Computed values

When the reaction Ti(NH2)Cp2* → Ti(NH2)(Cp)* + (Cp)* on N/Ti-terminated TiN(100) is calculated with optB88-vdW//rev-vdW-DF2 (remark: this method puts whole depositions too far uphill), the surface reaction energy ΔE, each adsorbate in its own cell is -0.04 eV.
When rutile GeO2 (P42/mnm) doped with W on 6.25% of the Ge sites (2.2×10²¹ cm⁻³) (neutral dopant superlattice, lattice fixed at the undoped r2SCAN value, D_2h site, without SOC) is calculated with TASK on r2SCAN geometries (remark: the same calculation in HSE06 missed its lab check; another form is close in energy, and other methods may prefer it; other states lie between the host-like edges), the calculated doping-induced band gap change between the host-like band edges is 0.290 eV.
When Ti on Al's site in wurtzite AlN (P63mc) (charge -1, spin 1, about C3v symmetry, nucleus: Ti with 4 N at 2.07 to 2.22 Å, part of the defect and with the most spin) is calculated with DFT-HSE06 (remark: transition-metal guests' couplings missed their lab check; much of the isotropic part may be the PAW potential's error; the orbital term is left out, and may be large), the smallest-magnitude principal value of the ⁴⁷Ti hyperfine tensor is 23.8 MHz, the ⁴⁷Ti principal hyperfine coupling constant (intermediate in magnitude) is 36.9 MHz, the largest-magnitude principal value of the ⁴⁷Ti hyperfine tensor is 36.9 MHz and the core contribution to A_iso(⁴⁷Ti) is 45.9 MHz.
We ran r2SCAN+rVV10 on a C atom (in C6H18N3Zr; bonded to 3 H and N; one of 6 alike) of the adsorbed product of the step N-H* + Zr(NMe2)4 → N-Zr(NMe2)3* + HNMe2 on α-cristobalite SiO2(101) slab carrying 4.9 NH2 per nm² of surface (surface coverage 0.61 nm⁻²) (remark: one of several forms of this termination; the surface is metastable, as it has a lower form; the product may have lower forms) and found that its shortest C-H bond distance is 1.09 Å, its max. C-H bond distance is 1.10 Å, its C-N bond distance is 1.44 Å and its height above the topmost non-hydrogen atom of the adsorbate-free surface is 1.5 Å.
We ran DFT-PBEsol on the bcc W(110) / 7 atomic planes of N-terminated rock-salt TaN(111) / bcc W(110) junction (listed from the bottom up, matched at 6:5:6 surface cells, strained by up to 1.3%, each crystal's close-packed rows turned from the last one's by 19° then 19°) (remark: the same calculation in r2SCAN missed its lab check; an idealized interface) and found that its work of adhesion per unit area between the lower tungsten crystal and TaN is 3.18 J m⁻².
When interstitial Li adjacent to a Pt substitutional in diamond cubic Si (Fd-3m, cubic) (charge state +1, C_3v symmetry) is calculated with RPBE at r2SCAN's lattice (remark: the ground state's spin is unsure), the average Li–Si bond length (3 bonds of the defect Li, 64-site supercell, single k-point) is 2.433 Å.
When a Ga atom (bonded to 4 O at 1.81 to 1.91 Å) in amorphous In-Ga-Zn oxide (In:Ga:Zn = 3:1:1) (defect-free, quenched sample 5) is calculated with DFT-r2SCAN (remark: such values missed their lab check; a learned potential made the glass), the C_Q(⁷¹Ga) is 19.0 MHz and the electric field gradient asymmetry parameter is 0.33.
We ran rev-vdW-DF2 on r2SCAN+rVV10 geometries on the reaction Al-O + H2 → Al-H + H-O of one molecule with one Al-O bond in non-crystalline Zr2Al2O7 (local environment of one typical 1.73 Å bond: 4 O around the attacked Al, 2 Al and 1 Zr around the leaving O, whose remaining bonds make 117° and 130° with that bond) (remark: the same calculation in r2SCAN+rVV10 missed its lab check on reaction energies; a learned potential made the glass; the search is unsure in glasses with a metal; the attacked bond doesn't fully break) and found that its E(product) − E(empty glass) − E(free molecule) is 1.21 eV.
When Ir(cyclo[CH2CHCHCHCHCH])(MeCp)* → Ir(MeCp)* + cyclo[CH2CHCHCHCHCH]* on Ir(100) is calculated with harmonic transition-state theory on r2SCAN+rVV10//rev-vdW-DF2 (remark: the same calculation in rev-vdW-DF2 missed its lab check on barriers; the barrier may be too low, as DFT didn't follow the whole path), the lg(k_rev/s⁻¹) at 300 °C, site-normalised, unit coverages is 0.2.
We ran PBE0-D3(BJ)/SMD//B3LYP-D4 on the aqueous oxidation of the Si-Si bond of SiH(OSiH3)2-SiH3 (a cluster model of silicon's native oxide) by peracetic acid with HF (multi-step oxidation pathway, 3 extra explicit waters, 1 mol L⁻¹ pre-associated etchant) (remark: this method missed its lab check) and found that its reactant-complex free energy at 25 °C, referenced to the free reactants is 29.0 kJ/mol, its ΔG‡(TS1) relative to separated reactants (Si–O formation + 3 H transfers, 25 °C) is 68.5 kJ/mol, its Gibbs energy of the addition intermediate at 25 °C measured from the isolated reactants is 63.2 kJ/mol, its G_rel of TS2 (Si–O formation + Si–Si scission + O–O scission + H transfer, 25 °C, zero at isolated reactants) is 85.1 kJ/mol and its Gibbs free energy change from the separated reactants to the product complex at 25 °C is -509.1 kJ/mol.
We ran DFT-r2SCAN on a Ta atom occupying a Hf lattice site adjacent to a N atom occupying an O lattice site in HfO2 (Pca21, orthorhombic) (charge 0, at a 4-fold site of O, C1 symmetry, local vibrational mode: the only one) (remark: its lab check passed, but had no case like this; may lie within the host's longitudinal optical band) and found that its ω_harm is 804 cm^-1 and its harmonic vibrational frequency with ¹⁸O substituted for ¹⁶O at an O site 2.49 Å from the defect N atom is 797 cm^-1.
When the vapor-phase conversion of RhH(CO)4 to Rh(CH3C(O)O)(CO)4 by protonolysis with CH3C(O)OH (byproduct H2) is calculated with ωB97X-D3(BJ), the Rh-O bond length in the first product (bond formed by the reaction) is 2.04 Å, the Mayer's bond order for the new rhodium-oxygen bond in the first-listed product is 0.59, the q_Hirshfeld(Rh) in product 1 is 0.28 e, the H–H bond distance (new bond, second product) is 0.76 Å and the bond order (Mayer) of the H-H bond created in the second product is 1.00.
When the reaction Ge-Se + H2 → Ge-H + H-Se of one molecule with one Ge-Se bond in non-crystalline GeSe (product structure from scission of a representative 2.52 Å bond in a 109° Ge–Se–Ge bridge, target Ge originally bound to 3 Se, departing Se to 2 Ge) is calculated with r2SCAN+rVV10 (remark: a learned potential made the glass; the attacked bond doesn't fully break), the Bader effective charge of the Ge being attacked is 0.68 e, the QTAIM charge of the leaving Se atom is -0.21 e, the AIM charge on the attacking hydrogen atom from the reactant molecule is -0.34 e and the atoms-in-molecules (AIM) net charge of the transferred hydrogen is -0.05 e.
When Ca migration by the vacancy mechanism in Ni3Si (Pm-3m) (on Ni's site, paired with a vacancy of Ni, rich limits set by the pure elements or spontaneous vacancies, ignoring other compounds) is calculated with DFT-r2SCAN (remark: this method missed its lab check; diffusion in real samples may be far faster), the Q with thermal equilibrium vacancies (Ni-rich limit) is 2.25 eV and the Q with thermal equilibrium vacancies (Si-rich limit) is 1.67 eV.
When interstitial carbon close to the interface of Al2O3 with the (0001) face of 4H-SiC (0.5 Å into the amorphous Al2O3 from interface 2, the C face, (000-1), of 4H-SiC against Al2O3, bonded to 1 C + 3 Si at charge +2, bonded to 2 Al + 1 C + 1 Si at charge -4, Fermi level at the VBM of 4H-SiC, against graphite) is calculated with HISS (remark: one site in one model; includes a wider rearrangement of the stack; not checked against measurements), the ΔE_f, charge state 0 is 1.90 eV.
We ran DFT-r2SCAN on a native Ga interstitial adjacent to a Ca atom occupying a Ga lattice site in hexagonal GaN (charge +2, atom: Ca with 6 N at 2.09 to 2.65 Å and 5 Ga at 2.48 to 2.63 Å, part of the defect) and found that its ground-state partial charge on calcium from Bader analysis is 1.29 e.
When the Si(CH3)(OH)3 + H2O → Si(OH)4 + CH4 TS (protolysis, gas phase) (on the singlet potential energy surface) is calculated with ωB97X-D3(BJ), the interatomic distance R(Si-C) of the cleaving bond is 2.13 Å, the Mayer bond index of the breaking Si···C bond is 0.62, the interatomic distance R(H-O) of the cleaving bond is 1.27 Å, the Mayer bond index of the breaking H···O bond is 0.38, the length of the forming Si–O bond is 1.88 Å and the Mayer bond order of the forming Si-O bond is 0.75.
When a Si substitutional adjacent to an In substitutional in diamond-cubic Ge (at the measured lattice, charge -1, C3v symmetry, local vibrational mode: the 2nd highest of 2, mainly a stretch of In-Si) is calculated with DFT-r2SCAN, the ²⁸Si→³⁰Si isotope shift of the harmonic frequency for the defect's Si atom is -10.8 cm^-1.
We ran HSE06 on r2SCAN geometries on cubic ZnS (F-43m) with Al on 3.12% of the Zn sites (8.0×10²⁰ cm⁻³) (periodic array of neutral dopants, at the undoped r2SCAN lattice, no spin-orbit coupling) (remark: not checked against measurements) and found that its no. of mobile electrons per dopant atom is 1 and its calculated band gap E_g of the undoped host is 3.357 eV.
We ran DFT-HSE06 on a Ga atom occupying a Zr lattice site in monoclinic O2Zr (P21/c, monoclinic) (charge +1, spin 1, about C1 symmetry, nucleus: Zr with 7 O at 2.06 to 2.27 Å, 3.72 Å from the atom with the most spin) (remark: a lower, rearranged state exists; the isotropic part is numerically unsure by about 3 MHz; the isotropic part lacks core polarization) and found that its a_iso(⁹¹Zr) is 6.90 MHz.
We ran r2SCAN on HSE06 geometries on a S atom occupying a P lattice site adjacent to a N atom occupying a P lattice site in zinc-blende GaP (charge 0, spin 1/2, about Cs symmetry, nucleus: S with 4 Ga at 2.40 to 2.59 Å, part of the defect, 2.59 Å from the atom with the most spin) (remark: this charge is never the stable one; the isotropic part lacks core polarization) and found that its ³³S hfcc a_iso is 79.5 MHz and its dipolar part T of the ³³S hyperfine tensor (A∥ = A_iso + 2T) is 2.25 MHz.
We ran RPBE on rescaled r2SCAN geometries on vacancy-trapped argon in W (Im-3m, cubic) (Ar coordinated by 14 W) (remark: not checked against measurements; the small cell strains the interstitial, raising its energy) and found that its E_b of interstitial Ar to the vacancy (no ZPE, E_b > 0 for attraction) is 8.67 eV and its Ar–vacancy binding energy (relative to interstitial Ar, positive for attraction, with r2SCAN ZPE correction) is 8.72 eV.
We ran TASK on O vacancy close to the Si(001)/Al2O3 interface (depth 1.0 Å in the amorphous Al2O3 from interface 2, the bottom (001) face of Si against Al2O3, site with 2 Al + 1 Si neighbours) (remark: one site in one model; one charge is only metastable; a nearby site is lower; a lower state of another sort isn't counted; the same calculation in HSE06 missed its lab check) and found that its energy of the +1/0 charge transition level above the valence-band maximum of silicon is -0.94 eV.
We ran DFT-r2SCAN on an extra V atom in amorphous Ta36Si14N50 (relaxed from the largest voids, mean over sites) (remark: this method missed its lab check; a learned potential made the glass; the glass settled further at some sites; other atoms move most in some hops; an estimate, as the glass settled further at some sites; single hops understate the barrier to diffusion) and found that its solution energy at the saddle point of the lowest-barrier hop, relative to bulk V is 0.75 eV.
When gaseous SiMe(NHMe) (name: methyl(methylamido)silicon) is calculated with G0W0@ωB97X-D3(BJ)//ωB97X-D3(BJ) (remark: not checked against measurements), the ionisation energy of occupied level 10, counted from the highest, degenerate levels grouped is 21.8 eV, the ionisation energy of occupied level 11, counted from the highest, degenerate levels grouped is 22.5 eV and the ionisation energy of occupied level 12, counted from the highest, degenerate levels grouped is 27.5 eV.
We ran DD-PBE0 on HSE06 geometries on Hf on La's site next to N on O's site in hexagonal La2O3 (P-3m1) (charge +1, spin 1/2, on the O site with 6 La at a mean 2.73 Å, about C1 symmetry, nucleus: La with 7 O at 2.35 to 2.85 Å, 4.83 Å from the atom with the most spin) (remark: this charge is never the stable one; the isotropic part lacks core polarization) and found that its isotropic hyperfine constant a_iso of ¹³⁹La is 9.86 MHz and its axial component T of the ¹³⁹La A-tensor (A∥ = a_iso + 2T) is 1.60 MHz.
We ran rev-vdW-DF2 on the band of the antisymmetric N-H stretch of NH2 bonded to Si (the lower in wavenumber of 2 such; one mode per cell) at the reacting site before the step N-H* + Hf(NMe2)4 → N-Hf(NMe2)3* + HNMe2 on amorphous Si3N4 with 4.3 NH2 and 4.3 NH per nm² (1.2 nm² cell) (remark: such values missed their lab check in r2SCAN+rVV10; one small patch, and a learned potential made the glass) and found that its harmonic vibrational wavenumber ν̃ is 3464 cm^-1.
We ran RPBE//rev-vdW-DF2 on the reaction HCHO* → CH2* + O* on Mo(110) precovered with 12.5 CO per nm² (1.12 nm² cell) (remark: not checked against measurements) and found that its surface reaction energy ΔE, each adsorbate in its own cell is -1.03 eV.
We ran TASK on r2SCAN geometries on Zn2SnO4 (P4122) with 6.25% Si substitution for Zn (1.5×10²¹ cm⁻³) (periodic supercell, dopant charge state q = 0, site next to 4 O, undoped r2SCAN cell parameters, site point group 2, SOC not included) (remark: the same calculation in HSE06 missed its lab check; another form is close in energy, and other methods may prefer it) and found that its calculated doping-induced band gap change between the host-like band edges is -0.211 eV.
When the aqueous cleavage of the Si-O bond of Si(OH)2-O in the ring Si(OH)2O(SiH2O)3 (a cluster model of SiO2) by HF2⁻ with NH4⁺ (3 additional explicit water molecules, 1 M preassociated etchant, associative pathway) is calculated with PBE0-D3(BJ)/SMD//B3LYP-D4 (remark: this method missed its lab check), the reactant-complex free energy at 25 °C, referenced to the free reactants is 9.5 kJ/mol, the Gibbs energy of activation for TS1 measured from the separated reactants (Si-F formation and H transfer, 25 °C) is 48.8 kJ/mol, the relative Gibbs energy of intermediate 1 (adduct, 25 °C, separated reactants = 0) is 34.1 kJ/mol, the Gibbs free energy of the second intermediate (adduct) relative to the separated reactants at 25 °C is 46.9 kJ/mol, the G_rel of the 3rd TS (Si-O bond-breaking step, T = 25 °C, zero at isolated reactants) is 48.8 kJ/mol and the Gibbs free energy change from the separated reactants to the product complex at 25 °C is 7.4 kJ/mol.
When interstitial Cu adjacent to a N atom occupying an O lattice site in alpha-Al2O3 (R-3c, rhombohedral) (charge +2, spin 1, about C1 symmetry, nucleus: Al with 5 O at 1.83 to 1.99 Å and 1 N at 2.03 Å, 3.65 Å from the atom with the most spin) is calculated with PBEsol on HSE06 geometries, the ²⁷Al nuclear quadrupole coupling constant (NQCC) is -3.94 MHz and the Voronoi spin population of the atom is 0.012 electrons.
When the etch step (*Ge)2(*SiH)Ge• + CF4(g) → (*Ge)2(*SiH)GeF + CF3(g) (the dangling bond taking F from CF4) on H-terminated Si0.5Ge0.5(100)-(2×1) with one H per dimer atom (A_cell = 1.22 nm²) is calculated with transition-state theory on rev-vdW-DF2//r2SCAN+rVV10 (remark: r2SCAN+rVV10 missed its lab check on barriers; one random arrangement of the alloy; semilocal DFT tends to lower or remove radicals' barriers), the decadic logarithm of the barrier-crossing frequency per vacant site in s⁻¹ from the gas at 1 Torr and 25 °C is -15.7, the decadic logarithm of the barrier-crossing frequency per vacant site in s⁻¹ from the gas at 1 Torr and 250 °C is -7.4, the decadic logarithm of the barrier-crossing frequency per vacant site in s⁻¹ from the gas at 1 Torr and 600 °C is -2.7, the log10 of the rate constant in s⁻¹ for passage from the adsorbed state through the TS at 25 °C is -7.8 and the log10 of the rate constant in s⁻¹ for passage from the adsorbed state through the TS at 250 °C is 1.2.